Computed values

| compound | space group | system | method | remark | result |
|---|---|---|---|---|---|
| amorphous In-Ga-Zn-O (In:Ga:Zn = 1:3:2) | - | Zn atom (bonded to 4 O; 3.16 Å from the defect) at interstitial H (charge +1; as a hydroxyl; nearest metals Ga at 2.3 Å, Zn at 2.4 Å, Zn at 2.5 Å, Zn at 2.7 Å and Ga at 2.9 Å) | r²SCAN | not checked against measurements; a learned potential made the glass; includes a lasting rearrangement of the glass; without the cell's charged background, about 0.2 eV higher per unit of positive charge; with the core hole its sign may differ | initial-state ΔBE(Zn 1s) vs. the Zn mean in the defect-free film 0.21 eV; initial-state contribution to the Zn 1s binding energy shift, referenced to the same atom with no defect present 0.21 eV |
| rearranged form of bare monoclinic HfO2(001), then modified (added HCl: 0.9 per nm²) | - | recoil ejection of Hf from the surface, θ = 0° kick along the outward normal to Hf, 17.58 eV, anchored by 5 Hf-O and 1 Hf-Cl bonds, 1.97 Å below the highest atom, 1.06 nm² cell, 0 K, single trajectory | r2SCAN molecular dynamics | may be off, as the trajectory didn't conserve energy well | angle of departure from the surface normal as the recoiling HfClO₂ comes clear 22 °; parallel kinetic energy E∥ of HfClO₂ on clearing the surface 0.30 eV; kinetic energy of HfClO₂ in its center-of-mass frame as it clears the surface 1.61 eV; slab kinetic energy at the moment of HfClO₂ escape 1.11 eV; max. displacement in the slab as the HfClO₂ group gets clear 2.35 Å |
| amorphous indium-gallium oxide (3:1 In:Ga) | - | O atom (bonded to 4 In at 2.15 to 2.19 Å), non-defective cell, melt-quench realization 6 | r2SCAN with semicore states | such values missed their lab check; a learned potential made the glass | ¹⁷O NMR quadrupolar coupling parameter C_Q -2.19 MHz |
| α-quartz SiO2 | P3221 | Tc on Si's site, net spin 1 μB at charge +2 and 2 μB at charge +1 | r²SCAN | this method missed its lab check | transition level ε(+2/+1) measured from the VBM 0.11 eV; transition level ε(+2/+1) measured down from the CBM 6.49 eV |
| wurtzite InN | P63mc | Se on N's site | DD-RSH-CAM | - | nearest-neighbor Se-In distance (charge state +1) 2.55 Å; Δr(Se) from the lattice site, q = +1 0.09 Å |
| β-phase ZrF₄(100) | - | ligand transfer F* + SOCl2 → Cl* + SOFCl, which hands Cl to a top Zr atom (originally bonded to 6 F), lateral cell area of 1.54 nm² | r2SCAN+rVV10 | - | interatomic Cl-Zr distance in the activated complex (bond made by the reaction) 2.50 Å; interatomic S-F distance in the activated complex (bond made by the reaction) 2.26 Å; r(S-Cl) at the TS, bond broken 2.81 Å; r(F-Zr) at the TS, bond broken 2.01 Å; lower bound for the TS imaginary mode (magnitude) 69 cm⁻¹ |
| zinc-blende InP | F-43m | Be on In's site, charge -1, atom: P with 1 Be at 2.24 Å and 3 In at 2.56 Å, 2.2 Å from the defect | r2SCAN ΔSCF | such values missed their lab check, which had only other elements; one k-point can split like atoms by about 0.3 eV | P 2p core-level binding energy shift from the defect-free crystal -0.36 eV; initial-state component of the phosphorus 2p XPS chemical shift, referenced to the defect-free host -0.40 eV; ΔEB(P 2p) due to final-state effects (vs. the pristine host) 0.04 eV |
| bare (1̄11)-oriented monoclinic ZrO₂ surface | - | etch step ClF3(g) → ClF2 (on 1 O) + F (on 1 Zr) (ClF3 breaking its Cl-F bond), periodic slab with a lateral area of 1.33 nm² | r2SCAN+rVV10 | not checked against measurements | E(product) − E(separated reactants) -1.64 eV; ΔE_min of the same dissociation, separated reactants → lowest product found, any bonding -3.41 eV |
| MgZnSe₂ | P4̄m2 | substitutional Pt impurity at the Mg site, chemically ordered alloy | HSE06 | - | nearest-neighbor Pt-Se distance (charge state -2) 2.39 Å; Δr(Pt) from the lattice site, q = -2 1.03 Å |
| amorphous In-Ga-Zn-O (In:Ga:Zn = 2:1:2) | - | Zn atom (bonded to 5 O; 3.52 Å from the defect) at interstitial H (charge +1; as a hydroxyl; nearest metals Ga at 2.4 Å, Zn at 2.4 Å, Ga at 2.9 Å, Zn at 3.0 Å and In at 3.3 Å) | r²SCAN | not checked against measurements; a learned potential made the glass; without the cell's charged background, about 0.2 eV higher per unit of positive charge; with the core hole its sign may differ | initial-state ΔBE(Zn 1s) vs. the Zn mean in the defect-free film -0.09 eV; initial-state contribution to the Zn 1s binding energy shift, referenced to the same atom with no defect present 0.05 eV |
| CaF₂ | Fm3̄m | interstitial H, net magnetization 0 μB (q = +1), 1 μB (q = 0) | HISS + one-dimensional multiphonon theory with HSE06 coupling | one charge is never the lowest (negative U); one vibration describes it poorly; from an extrapolated curve; other routes probably dominate; such values missed their lab check badly, and real capture can be far faster | electron capture cross-section σn at room temperature via direct multiphonon emission, defect charge q = +1 before capture 4.7e-22 cm² |
| substitutional N on the Si site near the Si(001) surface covered with Si₄O₅N₂ | - | at a depth of 2.1 Å in the Si from interface 1 | HISS | one site in one model; one charge is only metastable; includes a wider rearrangement of the stack; the same calculation in HSE06 missed its lab check | trap energy ET − EV for the 0/-1 transition, referenced to the Si valence band 1.48 eV |
| gas-phase abstraction Si(CH3)3(N(CH3)2) + Br → Si(CH2)(CH3)2(N(CH3)2) + HBr | - | - | PBE0-D3(BJ)//ωB97X-D3(BJ) | - | reaction enthalpy ΔHr (298 K) 52.5 kJ/mol |
| AlN | - | N vacancy next to a substitutional Ga impurity at the Al site, -2 charge state, S = 1/2, symmetry close to Cs | HSE06 | - | N↑ − N↓ summed over all Al atoms 0.66 electrons; N↑ − N↓ summed over all Ga atoms 0.05 electrons; N↑ − N↓ summed over all N atoms 0.28 electrons |
| gas-phase oxidative addition IrCp + NH3 → IrH(NH2)Cp | - | - | PBE0-D3(BJ)//ωB97X-D3(BJ) | the same calculation in ωB97M-V missed its lab check on transition metals' reaction enthalpies; strong spin-orbit coupling is left out | reaction enthalpy ΔHr (298 K) -296.8 kJ/mol |
| HfN | Fm-3m | free-standing 0.39 nm thick (111) film, 3 atomic layers, both faces Hf-terminated, 300 K, current along [1-21] | r²SCAN | not checked against measurements; magnetic here, unlike the bulk, perhaps spuriously | Sharvin conductance per unit width 5.05 G₀/nm; ballistic conductance normalised to cross-sectional area 1.00 ×10¹⁵ S/m²; area-normalized ballistic conductance relative to bulk 0.865; conductivity relative to bulk at the same constant relaxation time 0.481; G↑/(G↑ + G↓) in the ballistic limit (↑ = majority spin) 20 % |
| MoF₅* + H* → MoF₄* + HF* on Si-terminated Mo₃Si(110) with a H precoverage of 14.8 per nm² | - | simulation cell of 1.35 nm² in the surface plane | harmonic transition-state theory on r2SCAN+rVV10//rev-vdW-DF2 | the same calculation in rev-vdW-DF2 missed its lab check on clean surfaces' barriers; the layer rearranges into a higher form than its reference, and a lower one may exist; it may split as it lands; only an estimate, as no saddle converged; may be too fast, as any rise to the separated fragments isn't counted | log10(kf/s⁻¹) at 200 °C, per site at unit coverages -7.1; log10(kf/s⁻¹) at 300 °C, per site at unit coverages -3.4; log10(kf/s⁻¹) at 400 °C, per site at unit coverages -0.7 |
| bare Mo(110) | - | surface Mo atom (bonded to 10 Mo, and to C and Al of the adsorbate; 0.1 Å above the adsorbate-free surface's top heavy atom) beside intact adsorbed AlHMe2, coverage 0.89 per nm² | PBEsol ΔSCF on r2SCAN+rVV10 geometries | its lab check passed, but had no case like this; partly dissociated, with a bond stretched by over 18%; at best metastable, as a reacted form is lower | Mo 3d5/2 binding energy (referenced to the Fermi level, calibrated to one measured line) 227.64 eV; ΔBE(Mo 3d5/2) vs. the substrate peak -0.25 eV |
| reaction TiCpCl3(g) + Si3H8(g) → TiSi2(s) + CpH(g) + SiCl2(g) + 3 H2(g) + HCl(g) | - | - | CCSD(T) with measured sublimation enthalpies and rev-vdW-DF2's formation energy of the solid | - | enthalpy of reaction at 298 K 2.05 eV |
| polar orthorhombic (Pca21) HfO2 with Ca on 6.25% of the cation sites and compensating vacancies on 3.12% of the O sites | - | clamped to the polar phase's (001) plane at +2% biaxial strain, in its own lowest orientation, one quasi-random Hf30Ca2O62 cell | r2SCAN+rVV10 | - | V per cation 34.04 Å3; average biaxial film stress σf (compressive negative) 4.9 GPa |
| silicon and cerium co-doped tetragonal-phase Hf₀.₅Zr₀.₅O₂ (P42/nmc), at 3.12% and 3.12% of cation sites, respectively | - | stress-free, Hf₁₅Zr₁₅SiCeO₆₄ SQS supercell, one configuration | r2SCAN+rVV10 | the tetragonal cell is distorted, and is tetragonal only on average | effective coordination number around Ce 7.7; average bond length of Ce 2.309 Å; effective coordination number around O 3.1; average bond length of O 2.109 Å |
| the reaction Al(EtCp)(CH3)2* → Al(EtCp)(CH3)* + CH3* on Al-terminated Ni2Al3(10-11) | - | - | optB88-vdW//rev-vdW-DF2 | the same calculation in rev-vdW-DF2 missed its lab check; an adsorbate's ring lies on the surface, and has nearly left its metal; the saddle has no imaginary mode on a rigid slab; the saddle is mainly another motion than the bond's breaking; further bonds break past the saddle | ETS − EIS, with the adsorbed reactant as initial state 0.17 eV |
| bixbyite In₂O₃ | - | O self-interstitial next to a substitutional Zr impurity at the In site, charge 0, spin 1/2, on the In site with 6 O at a mean 2.19 Å, about C1 symmetry, nucleus: O with 1 Zr at 2.01 Å, 1 O at 2.09 Å and 1 In at 2.10 Å, part of the defect and with the most spin | r2SCAN on HSE06 geometries | this charge is never the stable one; in a test radical the isotropic part was over 25% off the all-electron value | a_iso(¹⁷O) -79.6 MHz; anisotropic ¹⁷O hyperfine coupling constant b (A∥ = a + 2b) -87.9 MHz |
| bare β-Ga2O3(010) | - | surface Ga atom (bonded to 3 O, and to C of the adsorbate; 0.1 Å above the adsorbate-free surface's top heavy atom) beside reacted AlMe2Cl (split into CH3AlCl (on Ga and O) and CH3 (on Ga)), coverage 0.73 per nm² | r2SCAN+rVV10 | the surface is metastable, as it has a lower form; other products may be lower | shortest Ga-O bond distance 1.87 Å; max. Ga-O bond distance 1.95 Å; substrate–adsorbate bond distance d(Ga–C) 1.94 Å |